First-principles data

Task: estimate the GGA-PBEsol result for Ta substituting for Ba in Ba2LaRuO6 [R-3] (1 in 6) (remark: doubtful: the cell isn't fully relaxed).
Answer: substitutional energy 0.46 eV

Task: estimate the r2SCAN meta-GGA result for a neutral Y vacancy (next to 3 Si and 3 Te) in Y8Si3Te4Se [R-3m] (32-atom cell).
Answer: mean outward displacement of first-shell atoms from the defect site -0.028 Å and maximum atomic displacement in the host lattice 0.110 Å

Task: estimate the MACE-MPA-0 (machine-learned potential) result for Zn3CdSe2Te2 [Cm, monoclinic].
Answer: V/N 28.3 Å³ per atom

Q: What does GGA-PBEsol give for PdCu3Ir4 [C222, orthorhombic]?
A: The formation enthalpy is 0.14 eV/atom.

Q: What does GGA-PBEsol give for KAlSe2 [C2/c]?
A: The formation enthalpy is -1.10 eV/atom.

Task: estimate the BLYP result for the (11-20) TiZrAs2 surface [R3m, rhombohedral] (3.7 Å thick film).
Answer: vacuum work function 3.78 eV

Q: What does r2SCAN meta-GGA give for a neutral Zr-site vacancy (site 5 of 5) in NbZr5HfN7 [R3m, rhombohedral] (supercell size: 42 atoms)?
A: The mean outward displacement of first-shell atoms from the defect site is 0.075 Å and the maximum atomic displacement in the host lattice is 0.092 Å.

Task: estimate the GGA-PBEsol result for substitutional Pb on the Ge site (6-fold site) in CoEuGe3 [I4mm, tetragonal] (site fraction 1/15).
Answer: electronic density of states near the Fermi level (within about 0.4 eV) 1.435 states/eV per atom, spin polarisation near the Fermi level 72.62 %, net spin magnetisation per cell 33.53 μB and maximum site-projected spin moment 6.672 μB

Task: estimate the r²SCAN+rVV10 result for a sheet of Ni5AsTe2 [I4/mmm] (2 layers).
Answer: energy of cleavage 0.47 J m-2

Q: What does r²SCAN+rVV10 give for an atomically thin sheet of CoCl3?
A: The EA is 5.35 eV.

Task: estimate the r2SCAN meta-GGA result for AlCs2HF4 [P4/mmm, tetragonal].
Answer: G_Hill 15.99 GPa, VRH Young's modulus 40.02 GPa, second-order elastic constant C11 51.45 GPa, second-order elastic constant C12 5.67 GPa, second-order elastic constant C13 18.42 GPa and second-order elastic constant C33 56.59 GPa

Q: What does MGGAC give for rhombohedral FeBiO3 [R3c, rhombohedral]?
A: The maximum site-projected spin moment is 4.058 μB.
When it is measured, the ordered moment is 3.8 μB (for Fe, approximate).

Q: What does HSE06 hybrid DFT give for neutral Rh on the Ir site in RhIr2Nb [P4/mmm, tetragonal] (supercell size: 32 atoms)?
A: The electronic density of states near the Fermi level (within about 0.4 eV) is 0.307 states/eV per atom.

Task: estimate the r2SCAN meta-GGA result for S substituting for P (8-fold site) in WP2 [C2/m] (1 in 24).
Answer: a 8.474 Å, unit-cell parameter b 3.198 Å, c-axis lattice parameter 7.478 Å, average distance from the dopant site to its 8 nearest neighbors 2.665 Å and ΔV_atom/V_atom 0.233 %

Task: estimate the BEEF-vdW result for substitutional Pd on the Cu site in Al8Cu3Ru [Pm-3m, cubic] (site fraction 1/6).
Answer: electronic density of states near the Fermi level (within about 0.4 eV) 0.427 states/eV per atom

Task: estimate the MS1 result for the (10-10) Na3Sr3Sb2Bi surface [P-62m, hexagonal] (7.1 Å thick film).
Answer: ionisation energy 2.95 eV